Simulation summary

hexagonal NbAu2 (P6/mmm), -4.5% (11-20) biaxial strain by WC (remark: doubtful) => mean Fermi velocity 5.575 10⁵ m/s
monoclinic La3Cu2Ga4 (C2/m) by DFT (PBEsol) => energy of formation -0.53 eV per atom
tetragonal Cu6AlGe (P4/mmm) by r2SCAN meta-GGA => energy of formation -0.08 eV per atom
InBiSi2O7 (C2) by GW (G₀W₀@r2SCAN) => computed smallest direct gap 5.332 eV, median energy of the optical transitions 11.19 eV
monoclinic Rh4Ni3 (Cm) by SevenNet-0 (machine-learned potential) => bulk modulus 250 GPa
monoclinic RePd6Au2 (C2/m) by r2SCAN meta-GGA => reflectance at 589 nm 68.89 %, refractive index at 589 nm 2.883, extinction coefficient at 589 nm 4.689, refractive index at 193 nm 1.088, extinction coefficient at 193 nm 1.715
trigonal BAl2N2As (P3m1) by PET-OMAD-S (machine-learned potential) => energy of formation -0.88 eV per atom
orthorhombic InGa3PSb3 (Amm2), +1.5% (100) biaxial strain by HSE06 hybrid DFT => onset of strong absorption (10 per μm) 1.796 eV, reflectance at 589 nm 39.34 %, refractive index at 589 nm 4.119, refractive index at 193 nm 1.083, extinction coefficient at 193 nm 2.560